Computed values

bare W(110) surface, reaction Hf(NMe2)4 → C8H23HfN4* + H* (by C-H scission; Hf(NMe2)4 = tetrakis(dimethylamido)hafnium) at a full inhibitor layer of 2,2,6,6-tetramethyl-3,5-heptanedione (enol) (bound by Hthd → C11H19O2* + ½ H2; 1.3 per nm²), less one molecule per cell,, 1.48 nm² periodic slab model
functional: r2SCAN+rVV10
remark: not checked against measurements
energy of the transition state with respect to the separated reactants: -2.93 eV
ΔE‡ (from the adsorbed state): 0.42 eV
ETS(inhibited) − ETS(uninhibited), each at its best site: 0.69 eV
reaction energy from the separated reactants to the adsorbed products: -4.12 eV

amorphous HfO2 with 6.7 OH per nm², reaction [C2F3O2]* + Hf(NMe2)4 → NMe2* + [C2F3O2]Hf(NMe2)3* (Hf(NMe2)4 = tetrakis(dimethylamido)hafnium) at a full inhibitor layer of CF3COOH (bound by CF3COOH + OH* → C2O2F3* + H2O; 4.2 per nm²), less one molecule per cell,, 1.19 nm² cell
functional: optB88-vdW//r2SCAN+rVV10
remark: not checked against measurements; from a constrained structure, not a true saddle; one patch of a glass that a learned potential made; the constraint may raise the top
energy of the transition state with respect to the separated reactants: -0.69 eV
ΔE‡ (from the adsorbed state): 0.50 eV

NH2/NH-terminated amorphous Si3N4 (4.3 NH2/nm², 4.3 NH/nm²), reaction N-H* + SiHCl3 → N-SiCl3* + H2, 1.16 nm² periodic slab model
functional: r2SCAN+rVV10
remark: this method missed its lab check on barriers; its edge-sharing tetrahedra may be unusually reactive; one patch of a glass that a learned potential made; other bonds change too; the slab has a lower form
energy of the transition state with respect to the separated reactants: 0.00 eV

bare Ru(0001) surface, reaction Ru(tmm)(CO)3 → Ru(tmm)(CO)2* + CO* (Ru(tmm)(CO)3 = tricarbonyl(trimethylenemethane)ruthenium) at a full inhibitor layer of methanesulfonic acid (bound by MeSO3H → CH3SO3* + ½ H2; 5.7 per nm²), 1.57 nm² periodic slab model
functional: optB88-vdW//r2SCAN+rVV10
remark: not checked against measurements; a structure isn't fully relaxed; an inhibitor lifts off the surface, over an unknown barrier; from a constrained structure, not a true saddle; includes a rearrangement of the surface; the inhibitors move aside, over an unknown barrier
energy of the transition state with respect to the separated reactants: 4.12 eV
ΔE‡ (from the adsorbed state): 4.64 eV
ETS(inhibited) − ETS(uninhibited), each at its best site: 7.27 eV

a-SiO2 (4.1 OH/nm²), reaction O-H* + Hf(NMe2)4 → O-Hf(NMe2)3* + HNMe2 (Hf(NMe2)4 = tetrakis(dimethylamido)hafnium) at a full inhibitor layer of tris(dimethylamino)(methyl)silane (bound by SiMe(NMe2)3 + H* → SiC5H15N2* + C2H7N; 1.4 per nm²), 1.45 nm² periodic slab model
functional: rev-vdW-DF2//r2SCAN+rVV10
remark: not checked against measurements; one patch of a glass that a learned potential made; the slab has a lower form
energy of the transition state with respect to the separated reactants: -0.24 eV
ΔE‡ (from the adsorbed state): 0.57 eV
reaction energy from the separated reactants to the adsorbed products: -0.88 eV
energy of the separated products relative to the separated reactants: -0.67 eV

a-Al2O3 (7.2 OH/nm²), reaction O-H* + MoOCl4 → O-MoOCl3* + HCl at a full inhibitor layer of aniline (bound by aniline + OH* → C6H6N* + H2O; 4.5 per nm²), less one molecule per cell,, 1.11 nm² periodic slab model
functional: r2SCAN+rVV10
remark: not checked against measurements; from a constrained structure, not a true saddle; one patch of a glass that a learned potential made; the slab has a lower form; the true top may be higher
energy of the transition state with respect to the separated reactants: 0.64 eV
ΔE‡ (from the adsorbed state): 1.89 eV
ETS(inhibited) − ETS(uninhibited), each at its best site: 1.91 eV

TiN (100), bare, reaction Ru(PhEt)(Et-chd) → Ru(PhEt)* + Et-chd* (Ru(PhEt)(Et-chd) = (1-ethyl-1,4-cyclohexadiene)(ethylbenzene)ruthenium) at a full inhibitor layer of bis(dimethylamino)dimethylsilane (bound by SiMe2(NMe2)2 → SiC4H12N* + C2H6N*; 1.1 per nm²), less one molecule per cell,, 1.78 nm² periodic slab model
functional: r2SCAN+rVV10
remark: not checked against measurements; from a constrained structure, not a true saddle; its electronic state is in doubt
energy of the transition state with respect to the separated reactants: -0.46 eV
ΔE‡ (from the adsorbed state): 0.78 eV
ETS(inhibited) − ETS(uninhibited), each at its best site: -0.56 eV